Simulation summary

Within DFT-LDA, YAuOS (space group Cmme) is found to have a formation enthalpy of -2.2 eV per atom. Na3BaCa2P2Sb (space group Amm2) was studied in MACE-MPA-0 (machine-learned potential), where its formation enthalpy equals -0.8 eV per atom. Within GGA-PBEsol, RbYTe2 (space group P63/mmc) is found to have a formation enthalpy of -1.4 eV per atom. Within r²SCAN-L, ScHfNi (space group P4/nmm) is found to have a formation enthalpy of -0.3 eV per atom. Within GGA-PBEsol, TiFeCoSi (space group F-43m) is found to have a formation enthalpy of -0.7 eV per atom. Within OFR2, Ti4SnN2O (space group P-6m2) is found to have a formation enthalpy of -1.7 eV per atom. Within GGA-PBEsol, Sb2Te3 (antimony tritelluride) (space group Fdd2) (remark: doubtful: it relaxed to a cell whose proportions differ from the given one's by over 8%) is found to have a formation enthalpy of 0.0 eV per atom. Experiment gives Sb2Te3 (rhombohedral, R-3m) a formation enthalpy of -56.5 kJ/mol (298 K). TiHfTaSe6 (space group P3m1) was studied in HSE (remark: doubtful: it includes the strain energy of another functional's geometry), where its formation enthalpy equals -1.2 eV per atom. BaTiTa2O8 (space group C2/m) was studied in GGA-PBEsol, where its formation enthalpy equals -2.9 eV per atom. Within optB86b-vdW, Ca5Mg (space group P-6m2) (remark: doubtful: it includes the strain energy of another functional's geometry) is found to have a formation enthalpy of 0.0 eV per atom. Pd6CuAu2Zn3 (space group Cmmm) was studied in GGA-PBEsol, where its formation enthalpy equals -0.4 eV per atom. Sr2Ni2GaGe (space group P4mm) was studied in SevenNet-l3i5 (machine-learned potential), where its formation enthalpy equals -0.5 eV per atom. LaYInZn (space group F-43m) was studied in r²SCAN, where its formation enthalpy equals -0.5 eV per atom. Within DFT-LDA, Bi2Sb2SSeTe4 (space group Cm) (remark: doubtful: it includes the strain energy of another functional's geometry) is found to have a formation enthalpy of -0.2 eV per atom. Within PET-MAD-S 1.6 (machine-learned potential), Cs2PtF4Cl2 (space group I4/mmm) is found to have a formation enthalpy of -2.1 eV per atom. Within r²SCAN+D3(BJ)-ATM, Ba2SrO3 (space group Immm) (remark: doubtful: it includes the strain energy of another functional's geometry) is found to have a formation enthalpy of -2.9 eV per atom. MoRu2Ag (space group P4/mmm) was studied in HSE (remark: doubtful: it includes the strain energy of another functional's geometry), where its formation enthalpy equals 0.4 eV per atom. Within SOGGA, Pd3Zn2Al (space group Cmmm) is found to have a formation enthalpy of -0.7 eV per atom. Within DFT-LDA, La3Tl3Se2STe3 (space group Cm) is found to have a formation enthalpy of -1.2 eV per atom. Within MACE-MPA-0 (machine-learned potential), WMoRuNi (space group Pmm2) is found to have a formation enthalpy of 0.0 eV per atom. Within HSE, Ag2CuAl (space group P2/m) is found to have a formation enthalpy of 0.0 eV per atom. Within optB88-vdW, Cd4SSe2Te (space group R3m) (remark: doubtful: it includes the strain energy of another functional's geometry) is found to have a formation enthalpy of -0.6 eV per atom. Within SevenNet-0 (machine-learned potential), V2NiSi2 (space group Immm) is found to have a formation enthalpy of -0.5 eV per atom. K2O (potassium monoxide) (space group Pnma) was studied in DFT-LDA (remark: doubtful: it includes the strain energy of another functional's geometry), where its formation enthalpy equals -1.2 eV per atom. In experiments on K2O (cubic, Fm-3m), the formation enthalpy is -363 kJ/mol. Within GGA-PBEsol, MgZn4O5 (space group I-4m2) is found to have a formation enthalpy of -1.7 eV per atom. Within vdW-DF-C09, mitrofanovite Pt3Te4 (space group R-3m) (remark: doubtful: it includes the strain energy of another functional's geometry) is found to have a formation enthalpy of -0.1 eV per atom. Within DFT-LDA, Ba3Mg2As4 (space group C2/m) is found to have a formation enthalpy of -1.1 eV per atom. MgHgTe2 (space group P3m1) was studied in rev-vdW-DF2, where its formation enthalpy equals -0.4 eV per atom. Al4NP2As (space group Amm2) was studied in HSE (remark: doubtful: it includes the strain energy of another functional's geometry), where its formation enthalpy equals -0.6 eV per atom. Within r²SCAN, Cu2ZnSnSe3S (space group Cm) is found to have a formation enthalpy of -0.5 eV per atom. Within HSE, CdHgSeTe (space group Pm) is found to have a formation enthalpy of -0.5 eV per atom. InGeTe3 (space group R-3) was studied in HSE06+D3(BJ), where its formation enthalpy equals -0.2 eV per atom.